Within r2SCAN meta-GGA, MoCoNiSi3 in R3m, #160 is found to have an average DOS within approximately ±0.2 eV of the Fermi level of 0.626 states/eV per atom.